CH2N_ads → CH2_ads + N_ads on silicon-terminated CoSi2(111)
functional: harmonic transition-state theory on rev-vdW-DF2
remark: this method missed its lab check on barriers; the surface itself rearranges
base-10 logarithm of the per-site reverse rate constant in s⁻¹ at 300 °C and unit coverages: 3.0

reaction Ni(Me-amd)2* → Ni(Me-amd)* + Me-amd* on Al/Ni-terminated NiAl(110) precovered with 4.9 CN per nm², 1.64 nm² cell, Me-amd: N,N'-dimethylacetamidinate
functional: harmonic transition-state theory on optB88-vdW//rev-vdW-DF2
remark: the same calculation in rev-vdW-DF2 missed its lab check on clean surfaces' barriers; the saddle has no imaginary mode on a rigid slab; the barrier may be too low, as DFT didn't follow the whole path; may be too fast, as any rise to the separated fragments isn't counted
base-10 logarithm of the per-site reverse rate constant in s⁻¹ at 300 °C and unit coverages: -1.7

acac_ad + H2O2_ad → Hacac_ad + OOH_ad on the (111) surface of Rh, Hacac: acetylacetone (enol), acac: acetylacetonate
functional: harmonic transition-state theory on RPBE//rev-vdW-DF2
remark: a bond is so stretched that an adsorbate may be little more than its pieces; the path may rise further; only an estimate, as no saddle converged
base-10 logarithm of the per-site reverse rate constant in s⁻¹ at 300 °C and unit coverages: 11.5

dissociation step *Mo(C2H5)F5 → *MoF5 + *C2H5 on the (110) facet of Mo
functional: harmonic transition-state theory on RPBE//rev-vdW-DF2
remark: only an estimate, as no saddle converged; a reactant or product has no intact minimum
base-10 logarithm of the per-site reverse rate constant in s⁻¹ at 300 °C and unit coverages: -0.9

SiI3OCH3_ads → SiI2OCH3_ads + I_ads on silicon-terminated TaSi2(10-12)
functional: harmonic transition-state theory on r2SCAN+rVV10//rev-vdW-DF2
remark: the same calculation in rev-vdW-DF2 missed its lab check on barriers; the surface itself rearranges
base-10 logarithm of the per-site reverse rate constant in s⁻¹ at 300 °C and unit coverages: -5.4

reaction Co(CH3NC(CH3)NCH2)* → Co* + CH3NC(CH3)NCH2* on Co/Si-terminated CoSi(100) precovered with 6.8 SiCl per nm², 1.17 nm² surface supercell
functional: harmonic transition-state theory on rev-vdW-DF2
remark: this method missed its lab check on clean surfaces' barriers; the layer rearranges into a higher form than its reference, and a lower one may exist; an adsorbed state may be short-lived; the layer has a lower arrangement that the search missed; the saddle has no imaginary mode on a rigid slab; the layer rearranges into a lower form than its reference
base-10 logarithm of the per-site reverse rate constant in s⁻¹ at 300 °C and unit coverages: 7.1

Al(N(CH3)2)2(ad) + Ti(CH3)Cl3(ad) → Al(N(CH3)2)2Cl(ad) + Ti(CH3)Cl2(ad) on γ-TiAl(110) (Al-terminated)
functional: harmonic transition-state theory on RPBE//rev-vdW-DF2
remark: may include the slab's own magnetism; close to its periodic image, so may depend on the cell's size
base-10 logarithm of the per-site reverse rate constant in s⁻¹ at 300 °C and unit coverages: 8.1

dissociation of an adsorbed C6 chain into 2 adsorbed CCC fragments on the Si-terminated NiSi2(111) surface, chain-C6: a chain of bare carbon atoms
functional: harmonic transition-state theory on RPBE//rev-vdW-DF2
remark: a much lower path may exist
base-10 logarithm of the per-site reverse rate constant in s⁻¹ at 300 °C and unit coverages: 3.9

splitting of surface-bound CH3CH2CH2CH3 into surface-bound CH3CH2CH2CH2 and one hydrogen adatom on the molybdenum/silicon-terminated (110) face of tetragonal MoSi2
functional: harmonic transition-state theory on RPBE//rev-vdW-DF2
base-10 logarithm of the per-site reverse rate constant in s⁻¹ at 300 °C and unit coverages: 6.9
log10 γ at 300 °C, γ = reaction probability per gas-surface collision: -15.8

reaction Al(CH3CH(CH2)CH3)2(iPr-amd)* → Al(CH3CH(CH2)CH3)(iPr-amd)* + CH3CH(CH2)CH3* on Al/Co-terminated CoAl(110), iPr-amd: N,N'-diisopropylacetamidinate
functional: harmonic transition-state theory on RPBE//rev-vdW-DF2
remark: further bonds break past the saddle
base-10 logarithm of the per-site reverse rate constant in s⁻¹ at 300 °C and unit coverages: -4.4
log10 γ at 300 °C, γ = reaction probability per gas-surface collision: -26.0

dissociation of adsorbed Al(CH3)Cl2 into adsorbed Al(CH3)Cl and Cl on the Al/Rh-terminated RhAl(110) surface
functional: harmonic transition-state theory on optB88-vdW//rev-vdW-DF2
remark: the same calculation in rev-vdW-DF2 missed its lab check on barriers; no saddle was found on the path
base-10 logarithm of the per-site reverse rate constant in s⁻¹ at 300 °C and unit coverages: 12.6
log10 γ at 300 °C, γ = reaction probability per gas-surface collision: 0.0

the reaction AlHF* → AlH* + F* on Al/Ir-terminated IrAl(110)
functional: harmonic transition-state theory on r2SCAN+rVV10//rev-vdW-DF2
remark: the same calculation in rev-vdW-DF2 missed its lab check on barriers
base-10 logarithm of the per-site reverse rate constant in s⁻¹ at 300 °C and unit coverages: 11.1

surface reaction IrCl3(ads) + Al(ads) → IrCl2(ads) + AlCl(ads) on Ir(111)
functional: harmonic transition-state theory on rev-vdW-DF2
remark: this method missed its lab check on barriers; a bond is so stretched that an adsorbate may be little more than its pieces
base-10 logarithm of the per-site reverse rate constant in s⁻¹ at 300 °C and unit coverages: 0.4

AlH(CH3)2* + RuCl4* -> AlH(CH3)2Cl* + RuCl3* on Al-terminated RuAl (100)
functional: harmonic transition-state theory on optB88-vdW//rev-vdW-DF2
remark: the same calculation in rev-vdW-DF2 missed its lab check on barriers; a bond is so stretched that an adsorbate may be little more than its pieces
base-10 logarithm of the per-site reverse rate constant in s⁻¹ at 300 °C and unit coverages: 5.2

the reaction Al(C2H5)2(Cp)* → Al(C2H5)(Cp)* + C2H5* on Al-terminated θ-CuAl2(001)
functional: harmonic transition-state theory on RPBE//rev-vdW-DF2
remark: a bond is so stretched that an adsorbate may be little more than its pieces
base-10 logarithm of the per-site reverse rate constant in s⁻¹ at 300 °C and unit coverages: 3.9

elementary step SiBr3I* + * → SiBr2I* + Br* on tetragonal WSi2(112) with Si termination
functional: harmonic transition-state theory on r2SCAN+rVV10//rev-vdW-DF2
remark: the same calculation in rev-vdW-DF2 missed its lab check on barriers; the barrier may be far too high, as the path may not begin at the reactant's lowest pose; the saddle is mainly another motion than the bond's breaking
base-10 logarithm of the per-site reverse rate constant in s⁻¹ at 300 °C and unit coverages: -6.4
log10 γ at 300 °C, γ = reaction probability per gas-surface collision: -2.1

NiSi(111) surface reaction SiI2N(C(CH3)(NCH(CH3)2))(CH(CH3)2) → iPr-amd + SiI2 (Ni/Si termination, all species adsorbed), iPr-amd: N,N'-diisopropylacetamidinate
functional: harmonic transition-state theory on rev-vdW-DF2
remark: this method missed its lab check on barriers; the surface itself rearranges; a bond is so stretched that an adsorbate may be little more than its pieces; close to its periodic image, so may depend on the cell's size; further bonds break past the saddle
base-10 logarithm of the per-site reverse rate constant in s⁻¹ at 300 °C and unit coverages: -0.5

the reaction RuOF4* + BH2* → RuOF3* + BH2F* on Ru(0001)
functional: harmonic transition-state theory on optB88-vdW//rev-vdW-DF2
remark: the same calculation in rev-vdW-DF2 missed its lab check on barriers; a bond is so stretched that an adsorbate may be little more than its pieces
base-10 logarithm of the per-site reverse rate constant in s⁻¹ at 300 °C and unit coverages: -5.2

the reaction CH3N(CH3)CH2C(CH3)O* + O* → CH3N(CH3)CH2C(CH2)O* + OH* on Cu(111)
functional: harmonic transition-state theory on r2SCAN+rVV10//rev-vdW-DF2
remark: the same calculation in rev-vdW-DF2 missed its lab check on barriers
base-10 logarithm of the per-site reverse rate constant in s⁻¹ at 300 °C and unit coverages: 7.0

the reaction B2* → 2 B* on Si-terminated C54-TiSi2(111)
functional: harmonic transition-state theory on optB88-vdW//rev-vdW-DF2
remark: the same calculation in rev-vdW-DF2 missed its lab check on barriers; the surface itself rearranges; the saddle has no imaginary mode on a rigid slab; the barrier may be too low, as DFT didn't follow the whole path
base-10 logarithm of the per-site reverse rate constant in s⁻¹ at 300 °C and unit coverages: 1.7

surface reaction Ta(NH3)F5(a) → Ta(NH2)F5(a) + H(a) on the N termination of ε-TaN(10-11)
functional: harmonic transition-state theory on r2SCAN+rVV10//rev-vdW-DF2
remark: the same calculation in rev-vdW-DF2 missed its lab check on barriers; a bond is so stretched that an adsorbate may be little more than its pieces; the barrier may be far too high, as the path may not begin at the reactant's lowest pose
base-10 logarithm of the per-site reverse rate constant in s⁻¹ at 300 °C and unit coverages: -6.5

elementary step SiF2I* → SiF2* + I* on the Ni-terminated (100) surface of δ-Ni2Si (axes b < a < c)
functional: harmonic transition-state theory on r2SCAN+rVV10//rev-vdW-DF2
remark: the same calculation in rev-vdW-DF2 missed its lab check on barriers
base-10 logarithm of the per-site reverse rate constant in s⁻¹ at 300 °C and unit coverages: 8.7

elementary step SiCl3CH3* → SiCl2CH3* + Cl* on the Si-terminated (011) surface of IrSi (axes b < a < c)
functional: harmonic transition-state theory on RPBE//rev-vdW-DF2
remark: further bonds break past the saddle
base-10 logarithm of the per-site reverse rate constant in s⁻¹ at 300 °C and unit coverages: -8.2
log10 γ at 300 °C, γ = reaction probability per gas-surface collision: -17.1

the reaction SiH(CH3)3* → Si(CH3)3* + H* on W(110)
functional: harmonic transition-state theory on rev-vdW-DF2
remark: this method missed its lab check on barriers; it probably has a faster way to split; no saddle was found on the path; a reactant or product has no intact minimum
base-10 logarithm of the per-site reverse rate constant in s⁻¹ at 300 °C and unit coverages: 5.5

Nb–Cl bond scission of NbCl* to Nb* + Cl* over the Si termination of NbSi2(10-12)
functional: harmonic transition-state theory on rev-vdW-DF2
remark: this method missed its lab check on barriers; the surface itself rearranges
base-10 logarithm of the per-site reverse rate constant in s⁻¹ at 300 °C and unit coverages: 9.3

bond scission in CH3C* to give CH3* and a carbon adatom on the Si-terminated PtSi(011) facet (axes ordered b < a < c)
functional: harmonic transition-state theory on r2SCAN+rVV10//rev-vdW-DF2
remark: the same calculation in rev-vdW-DF2 missed its lab check on barriers
base-10 logarithm of the per-site reverse rate constant in s⁻¹ at 300 °C and unit coverages: -9.4

bond scission step c-[C(CH3)CH2CH2CH2CH]* → c-[C(CH3)CH2CH2CHCH]* + H* on the Sc/Si termination of ScSi(010) (lattice constants c < a < b)
functional: harmonic transition-state theory on RPBE//rev-vdW-DF2
remark: the program warned about an electronic state
base-10 logarithm of the per-site reverse rate constant in s⁻¹ at 300 °C and unit coverages: 3.4
log10 γ at 300 °C, γ = reaction probability per gas-surface collision: -12.6

the reaction Al(C2H5)3* + Ti(N(CH3)2)2Cl2* → Al(C2H5)3Cl* + Ti(N(CH3)2)2Cl* on Al-terminated Al3Ti(110)
functional: harmonic transition-state theory on optB88-vdW//rev-vdW-DF2
remark: the same calculation in rev-vdW-DF2 missed its lab check on barriers; the program warned about an electronic state; close to its periodic image, so may depend on the cell's size; a lower path, on which other bonds change too, may exist; a reactant or product has no intact minimum
base-10 logarithm of the per-site reverse rate constant in s⁻¹ at 300 °C and unit coverages: 1.0

the reaction SiF3N(CH3)2* → N(CH3)2* + SiF3* on Si-terminated MnP-type RhSi(011) (axes b < a < c)
functional: harmonic transition-state theory on RPBE//rev-vdW-DF2
base-10 logarithm of the per-site reverse rate constant in s⁻¹ at 300 °C and unit coverages: 1.4
log10 γ at 300 °C, γ = reaction probability per gas-surface collision: -11.7

SiH3(ads) → SiH2(ads) + H(ads) on the Ni(111) surface
functional: harmonic transition-state theory on RPBE//rev-vdW-DF2
base-10 logarithm of the per-site reverse rate constant in s⁻¹ at 300 °C and unit coverages: 10.8

the reaction CH3CH(CH3)CH3* → CH3CH(CH2)CH3* + H* on Al/Sc-terminated Al3Sc(111)
functional: harmonic transition-state theory on RPBE//rev-vdW-DF2
base-10 logarithm of the per-site reverse rate constant in s⁻¹ at 300 °C and unit coverages: 4.1
log10 γ at 300 °C, γ = reaction probability per gas-surface collision: -17.9

loss of a C atom from CH3C* to the Al-terminated Al3Ta(110) surface, leaving CH3* + C*
functional: harmonic transition-state theory on RPBE//rev-vdW-DF2
remark: a lower minimum than the products' lies just after the saddle
base-10 logarithm of the per-site reverse rate constant in s⁻¹ at 300 °C and unit coverages: 1.2